Calculated properties

trigonal Cd2SrAs2 (10-12) (P-3m1), terminated by As over Cd by r²SCAN+rVV10 → vertical relaxation of surface arsenic (negative towards the centre of the slab) 0.05 Å
2H-MoSe2 (0001), terminated by Se over Mo by r²SCAN+rVV10 → vertical relaxation of surface selenium (negative towards the centre of the slab) 0.01 Å
orthorhombic NaV3P3O12 (100) (Ima2), terminated by half a plane of O over half a plane of NaPO2, half a plane of O and VO2 by r2SCAN → vertical relaxation of surface oxygen (negative towards the centre of the slab) -0.11 Å
monoclinic CuNi2P2O8 (011) (P2_1/c), terminated by Ni over half a plane of O and O by r²SCAN+U → vertical relaxation of surface nickel (negative towards the centre of the slab) -0.39 Å
triclinic C9H7BrCuN3O2 (110) (P-1), terminated by CuH over H by r²SCAN+rVV10 → vertical relaxation of surface copper (negative towards the centre of the slab) -0.80 Å, vertical relaxation of surface hydrogen (negative towards the centre of the slab) -0.23 Å
andalusite (Al2SiO5), (110) facet, terminated by 2 O over half a plane of Al2Si2O2 and O by r2SCAN → vertical relaxation of surface oxygen (negative towards the centre of the slab) -0.10 Å
monoclinic CuSeO4 (10-1) (P2_1/m), terminated by half a plane of Cu over O by r2SCAN → vertical relaxation of surface copper (negative towards the centre of the slab) -1.21 Å
tetragonal Ti3B2 (110) (P4/mbm), terminated by half a plane of Ti over Ti by r2SCAN → vertical relaxation of surface titanium (negative towards the centre of the slab) -0.05 Å
orthorhombic GdSr2O4 (101) (Pbam), terminated by O over O by r2SCAN → vertical relaxation of surface oxygen (negative towards the centre of the slab) -0.44 Å
monoclinic Ga4BaSe7 (010) (Pc), terminated by half a plane of Se over BaGaSe by r²SCAN+rVV10 → vertical relaxation of surface selenium (negative towards the centre of the slab) 0.02 Å
trigonal Bi2BaO6 (0001) (P-31m), terminated by half a plane of Ba over 3 O by r2SCAN → vertical relaxation of surface barium (negative towards the centre of the slab) -0.49 Å
Ba4PtTi2O10 (Cmce), (100) surface, ending in half a plane of O over 2 O and Ba4PtTi2O4 by r2SCAN → vertical relaxation of surface oxygen (negative towards the centre of the slab) -0.35 Å